Calculated properties

Formula & Symmetry & Case & Method & Remark & Result \\
\hline
elementary step Rh(CH$_2$CHCH$_2$)$_3$* + O* ⟶ Rh(CH$_2$CHCH$_2$)$_2$* + CH$_2$CHCH$_2$O* on O-precovered Rh(111) at 10.2 O per nm² & - & 1.57 nm² cell & harmonic transition-state theory on RPBE//rev-vdW-DF2 & an adsorbed state may be short-lived; only an estimate, as no saddle converged; may be too fast, as any rise to the separated fragments isn't counted & log10 k$_{fwd}$ (s⁻¹ per site, unit coverages) at 200 °C 3.0; log10 k$_{fwd}$ (s⁻¹ per site, unit coverages) at 300 °C 4.9; log10 k$_{fwd}$ (s⁻¹ per site, unit coverages) at 400 °C 6.2 \\
hydroxylated β-Ga$_2$O$_3$(010) surface (5.8 terminal OH nm⁻², 5.8 bridging OH nm⁻²) & - & reaction O-SnBr3* + H2O → O-SnBr2(OH)* + HBr (co-reactant's ligand exchange; following O-H* + SnBr4 → O-SnBr3* + HBr; the grafted Sn is bonded to one O and two OH of the surface), 1.37 nm² cell & RPBE//r2SCAN+rVV10 & r2SCAN+rVV10 missed its lab check on barriers; a higher saddle may lie on the way; a lower path may exist; the barrier may be largely the molecule's release from another site; the saddle covers only part of the step & activation energy from the adsorbed state 0.77 eV; ΔE$_{TS}$ with reactants at infinite separation as reference 0.62 eV; overall barrier height, largest energy difference between any state and a later, higher one, counting desorption 0.77 eV \\
bare Ta(110) & - & Ga atom (in C2H5Ga; bonded to C, and to 3 Ta of the surface) of reacted GaEt3 (split into C2H5Ga (on Ta), C2H5 (on Ta), C2H4 (on Ta) and H (on Ta)), coverage 0.81 per nm² & PBEsol ΔSCF on r2SCAN+rVV10 geometries & not checked against measurements; other products may be lower & ΔBE(Ga 2p3/2) + Φ(adsorbate-free surface), relative to Ga coordinated to 3 C in gaseous GaEt3 -1.85 eV \\
HZO & P$\bar{1}$, triclinic & point defect W$_\text{Zr}$, an ordered alloy & HSE06 hybrid DFT & this charge state isn't settled & closest tungsten–oxygen distance, charge state -3 2.04 angstrom; off-centre displacement of the W atom at charge -3 0.64 angstrom; closest tungsten–oxygen distance, charge state -4 2.09 angstrom; off-centre displacement of the W atom at charge -4 0.65 angstrom \\
cubic boron nitride & - & point defect B$_\text{N}$, charge -1, spin 1/2, about C3v symmetry & HSE06 hybrid DFT & - & summed spin population Σρ(B) 0.79 electrons; summed spin population Σρ(N) 0.21 electrons \\
an N dangling bond (backed by three Ga) with S in place of the N near the interface of SiO2 on the polar faces of Al0.25Ga0.75N & - & 1.1 Å into the Al0.25Ga0.75N from interface 2, the N face, (000-1), of Al0.25Ga0.75N against SiO2 & r2SCAN meta-GGA & one site in one model; not checked against measurements & passivation reaction energy (negative if exothermic) exchanging atoms with orthorhombic S8 and N2 molecules (Fermi level at mid-gap of Al0.25Ga0.75N) -1.33 eV \\
zincblende Al$_{0.75}$Sc$_{0.25}$N with 8.33% of the cations replaced by Be and 8.33% of the anions by O & - & stress-free, one quasi-random Al32Sc12Be4N44O4 cell & DFT-LDA & the same calculation in HSE06 missed its lab check & calculated electronic band gap (counting any defect levels) 2.70 eV \\
the aqueous equilibrium [Ce(C2O4)(H2O)7]⁺ + C2O4²⁻ ⇌ [Ce(C2O4)2(H2O)4]⁻ + 3 H2O & - & ligand, in any protonation state: oxalate & PBE0-D3(BJ)/SMD//B3LYP-D4 with 12 explicit outer waters & the same calculation in ωB97M-V/SMD missed its lab check; the method's mean absolute error on like measurements is 3.3 log units & base-10 logarithm of the binding constant K at 25 °C 5.6 \\
SiMe3(NHSiMe3) adsorbed on bare bixbyite In2O3(111) & - & coverage 0.56 per nm², intact & RPBE-D3//r2SCAN+rVV10 & not checked against measurements; at best metastable, as a reacted form is lower in r2SCAN+rVV10 & adsorption energy, negative when adsorption is favourable -1.04 eV \\
Cl adatom on adsorbate-free, siloxane-terminated α-quartz SiO$_2$(0001), single-adatom limit & - & - & transition-state theory on r2SCAN+rVV10 & this method missed its lab check on barriers; the search for paths was incomplete; the prefactor is assumed, and may be tenfold off; only a scale, as the barrier is under 3 kT & Γ$_{hop}$ per path in the second easiest direction at 25 °C 3.2e+11 s⁻¹; Γ$_{hop}$ per path in the second easiest direction at 100 °C 7.3e+11 s⁻¹; Γ$_{hop}$ per path in the second easiest direction at 250 °C 2e+12 s⁻¹; Γ$_{hop}$ per path in the second easiest direction at 400 °C 3.8e+12 s⁻¹ \\
Ta$_5$N$_6$ & P6$_3$/mcm, hexagonal & point defect Sc$_\text{i}$ & r2SCAN meta-GGA & - & Bader charge on Sc 1.80 e; Sc site moment, m(Sc) 0 Bohr magnetons; relaxation volume ΔV$_{rel}$ 7.4 Å³; closest Sc-N contact 2.18 angstrom \\
one adsorbed Ge atom on an Ru(10$\bar{1}$0) substrate & - & - & DFT (PBEsol) & - & shortest distance to an Ru atom at the transition state of the lowest-barrier hop 2.35 angstrom; elevation above the unadsorbed surface's outermost atom at the activated state of the easiest hop 1.51 angstrom; Bader partial charge at the lowest-barrier hop's transition state 0.14 e; unsigned Hirshfeld spin moment of the adatom in the transition state for the easiest hop 0.00 Bohr magnetons \\
hydroxyl-covered α-Al$_2$O$_3$(0001) surface bearing 15.3 bridging OH groups nm⁻² & - & reaction O-H* + (O)2BCl* → (O)3B* + HCl (later ligand exchange; following O-H* + BCl3 → O-BCl2* + HCl and then O-H* + O-BCl2* → (O)2BCl* + HCl; the grafted B is bonded to two O and one OH of the surface), 1.37 nm² cell & rev-vdW-DF2//r2SCAN+rVV10 & r2SCAN+rVV10 missed its lab check on barriers & activation energy E$_a$ 0.19 eV; barrier for the back reaction of the adsorbed products 0.40 eV; overall barrier height, largest energy difference between any state and a later, higher one, counting desorption 0.49 eV \\
AlAs (F-43m) at a substitutional S doping level of 3.4×10²⁰ cm⁻³ (As-site dopant fraction x = 1.56%) & - & periodic array of neutral dopants, at the undoped r2SCAN lattice, no spin-orbit coupling & HSE06 on r2SCAN geometries & not checked against measurements & Fermi energy above the conduction band edge for jellium doping of the pure host to the same electron density 0.228 eV \\
a-InGaO (In:Ga = 1:5) & - & Ga atom (neighbours O at 1.80, 1.83 and 1.85 Å; H at 1.71 Å; nearest metal Ga at 3.04 Å; 1.71 Å from the defect) at an O vacancy holding two H (charge +2; as one H on metal and a hydroxyl; the missing O was bonded to 3 Ga; nearest metals Ga at 1.9 Å, Ga at 1.9 Å, Ga at 3.1 Å, Ga at 3.8 Å and Ga at 3.9 Å) & r2SCAN meta-GGA & not checked against measurements; a learned potential made the glass; without the cell's charged background, about 0.2 eV higher per unit of positive charge; with the core hole its sign may differ & initial-state Ga 1s core-level shift (CLS) from the mean Ga binding energy in the defect-free film 0.61 eV; Ga 1s binding energy shift in the initial-state approximation, relative to the same atom without the defect 0.55 eV \\
Al/Ru-terminated RuAl(110) slab with Zn substituted for one of its top-layer Ru atoms & - & - & BEEF-vdW on rescaled rev-vdW-DF2 geometries & the same calculation in rev-vdW-DF2 missed its lab check on pure metals & E$_f$(Zn_Ru) with respect to solid Zn and Ru -0.50 eV; ΔE$_{seg}$ (this site minus the equivalent site at 4.2 Å depth) -1.11 eV \\